Calculated properties

ruthenium aluminide in Pm-3m, no. 221, surface step running in the [011] direction on the (100) facet with aluminum termination, unreconstructed, one layer high, from the vicinal (3 -1 1) surface with terraces 6.3 Å wide, third lowest-energy edge termination in PBEsol at midway chemical potentials, whose least coordinated atom is Al with 7 neighbours, with 1 fewer Al atom per period than the crystal and its terraces would have by r2SCAN+rVV10 on rescaled PBEsol geometries (remark: this method missed its lab check; run without spin, though a magnetic state lies lower) -> step energy per repeat unit at the midpoint of the pure-element chemical potential limits 2451 meV, step line energy at the midpoint of the chemical potential range bounded by the pure elements 581.6 meV/Å, ruthenium-rich step-edge formation energy per repeat (μ_Ru at its pure-element value) 1751 meV, aluminum-rich step-edge formation energy per repeat (μ_Al at its pure-element value) 3152 meV
nickel disilicide, close-packed A-step edge (square microfacet) on the (111) face, fluorite-type, stepped (335) surface, no reconstruction, full Si-Ni-Si terrace termination, terrace width = 12.1 Å, step height = 1 layer, minimum-energy edge (PBEsol, mid-range μ), CN_min = 5 (Si), stoichiometric by RPBE on rescaled PBEsol geometries (remark: the same calculation in r2SCAN+rVV10 missed its lab check) -> formation energy per step-edge period 572 meV, step energy per unit length 147.8 meV/Å
titanium mononitride in Fm-3m, no. 225, [010]-oriented step edge on the (100) face, unreconstructed, monatomic step, from vicinal (601), terrace width 12.6 Å by PBEsol (remark: the same calculation in r2SCAN+rVV10 missed its lab check) -> formation energy per step-edge period 990 meV, step energy per unit length 235.2 meV/Å
nickel monoaluminide in Pm-3m, no. 221, [1-11]-oriented step edge on the (110) face, unreconstructed, monatomic step, from vicinal (3 2 -1), terrace width 5.8 Å by r2SCAN+rVV10 on rescaled PBEsol geometries (remark: this method missed its lab check) -> formation energy per step-edge period 779 meV, step energy per unit length 157.5 meV/Å
WSi2, step along [1-11] on the (110) surface, C11b structure, unreconstructed, one layer high, from the vicinal (2 1 -1) surface with terraces 5.9 Å wide, third lowest-energy edge termination in PBEsol at midway chemical potentials, whose least coordinated atom is W with 5 neighbours, with 1 fewer Si atom per period than the crystal and its terraces would have by LDA on rescaled PBEsol geometries (remark: the same calculation in r2SCAN+rVV10 missed its lab check) -> step energy per repeat unit at the midpoint of the pure-element chemical potential limits 1976 meV, step line energy at the midpoint of the chemical potential range bounded by the pure elements 438.8 meV/Å, tungsten-rich step-edge formation energy per repeat (μ_W at its pure-element value) 1652 meV, silicon-rich step-edge formation energy per repeat (μ_Si at its pure-element value) 2300 meV
copper in Fm-3m, no. 225, [010]-oriented step edge on the (100) face, unreconstructed, monatomic step, from vicinal (701), terrace width 12.5 Å by RPBE on rescaled PBEsol geometries (remark: the same calculation in r2SCAN+rVV10 missed its lab check) -> formation energy per step-edge period 227 meV, step energy per unit length 61.8 meV/Å